Calculated properties

formula, method, remark, result
amorphous 70.2TiO₂·23.4WO₃·6.4Nb₂O₅, r²SCAN+rVV10, a learned potential made the glass, "c_v (harmonic, 500 K) 0.598 kJ/(kg K); c_v (harmonic, 600 K) 0.621 kJ/(kg K)"
a-Al₀.₆Y₀.₂₆Si₀.₁₄O₀.₉₂N₀.₄₃₃, r²SCAN+rVV10, a learned potential made the glass, "c_v (harmonic, 100 K) 0.203 kJ/(kg K); c_v (harmonic, 150 K) 0.335 kJ/(kg K); c_v (harmonic, 200 K) 0.448 kJ/(kg K); c_v (harmonic, 250 K) 0.540 kJ/(kg K); c_v (harmonic, 300 K) 0.612 kJ/(kg K); c_v (harmonic, 400 K) 0.712 kJ/(kg K)"